Calculated properties

Task: estimate the result of a mean-field microkinetic model on rev-vdW-DF2 (worse than guessing on published processes) for thermal ALD of ZrAl3 from ZrCl4 followed by AlCl3 and then H2 on the Al-terminated D023 ZrAl3(110) surface (doses: 10 Pa for 2 s then 100 Pa for 10 s then 100 Pa for 10 s, with 5 s purges) (remark: this model missed its lab check; no growth of ZrAl3; that may be false, as this functional puts deposition too far uphill).
Answer: net Al atom uptake per ALD cycle at 100 °C 0.00 atoms/nm², net Zr atom uptake per ALD cycle at 100 °C 0.00 atoms/nm², net Al atom uptake per ALD cycle at 200 °C 0.00 atoms/nm² and net Zr atom uptake per ALD cycle at 200 °C 0.00 atoms/nm²

Q: What does a mean-field microkinetic model on rev-vdW-DF2 (worse than guessing on published processes) give for thermal ALD of CuAl2 on Al/Cu-terminated θ-CuAl2(101) from Cu(acac)2, then AlCl3, then H2 (doses: 10 Pa for 2 s then 100 Pa for 10 s then 100 Pa for 10 s, with 5 s purges, acac: acetylacetonate) (remark: this model missed its lab check; growth from the precursor alone may be false; the precursor already loosens a ligand as it lands; the model has no sink for the precursor's carbon, so any that stays limits growth; some by-products' volatility is assumed; saturation is unsure, as dense layers rebuild the surface; no growth of CuAl2, with solid Al2O3 favoured; that may be false, as this functional puts deposition too far uphill)?
A: The net Al atom uptake per ALD cycle at 100 °C is 0.00 atoms/nm² and the net Cu atom uptake per ALD cycle at 100 °C is 0.00 atoms/nm².

Task: estimate the result of a mean-field microkinetic model on optB88-vdW//rev-vdW-DF2 (worse than guessing on published processes) for Ni2Al3 thermal ALD (substrate: Al-terminated Ni2Al3(10-11), first pulse: Ni(iPr-amd)2, second pulse: Al(CH3)3) (doses: 10 Pa for 2 s then 100 Pa for 10 s, with 5 s purges, iPr-amd: N,N'-diisopropylacetamidinate) (remark: this model missed its lab check; the precursor already loosens a ligand as it lands; the model has no sink for the precursor's carbon, so any that stays limits growth; saturation is unsure, as dense layers rebuild the surface; no growth of Ni2Al3, with solid C favoured; that may be false, as this functional puts deposition too far uphill).
Answer: net Al atom uptake per ALD cycle at 200 °C 0.0082 atoms/nm², net Ni atom uptake per ALD cycle at 200 °C 0.00 atoms/nm², net Al atom uptake per ALD cycle at 300 °C 0.0072 atoms/nm² and net Ni atom uptake per ALD cycle at 300 °C 0.00 atoms/nm²

Q: What does a mean-field microkinetic model on RPBE//rev-vdW-DF2 (worse than guessing on published processes) give for thermal ALD of CuAl on Al/Cu-terminated η2-CuAl(001) (axes b < c < a) from Cu(acac)2, then Al(CH3)3, then H2 (doses: 10 Pa for 2 s then 100 Pa for 10 s then 100 Pa for 10 s, with 5 s purges, acac: acetylacetonate) (remark: this model missed its lab check; growth from the precursor alone may be false; the precursor already loosens a ligand as it lands; the model has no sink for the precursor's carbon, so any that stays limits growth; saturation is unsure, as dense layers rebuild the surface; the cycles deposit an excess of the co-reactant's metal, with solid Al2O3 favoured; the co-reactant alone keeps depositing its own metal)?
A: The net Al atom uptake per ALD cycle at 400 °C is 3.1 atoms/nm² and the net Cu atom uptake per ALD cycle at 400 °C is 0.00 atoms/nm².

Q: What does a mean-field microkinetic model on rev-vdW-DF2 (worse than guessing on published processes) give for thermal ALD of NiAl on Al/Ni-terminated NiAl(110) from Ni(tmeda)Cl2, then Al(CH3)3 (doses: 10 Pa for 2 s then 100 Pa for 10 s, with 5 s purges, tmeda: tetramethylethylenediamine) (remark: this model missed its lab check; the model has no sink for the precursor's carbon, so any that stays limits growth; no growth of NiAl, with solid C favoured; that may be false, as this functional puts deposition too far uphill; the co-reactant alone keeps depositing its own metal)?
A: The net Al atom uptake per ALD cycle at 300 °C is 0.031 atoms/nm² and the net Ni atom uptake per ALD cycle at 300 °C is 0.00 atoms/nm².

Task: estimate the result of a mean-field microkinetic model on r2SCAN+rVV10//rev-vdW-DF2 (worse than guessing on published processes) for thermal ALD of RuAl on Al/Ru-terminated RuAl(110) from Ru(tmm)(CO)3, then Al(CH3)3 (doses: 10 Pa for 2 s then 100 Pa for 10 s, with 5 s purges, tmm: trimethylenemethane) (remark: this model missed its lab check; the model has no sink for the precursor's carbon, so any that stays limits growth; the slab's lower magnetic state isn't used; no growth of RuAl, with solid C favoured; that may be false, as this functional puts deposition too far uphill).
Answer: net Al atom uptake per ALD cycle at 400 °C 0.00 atoms/nm² and net Ru atom uptake per ALD cycle at 400 °C 0.00 atoms/nm²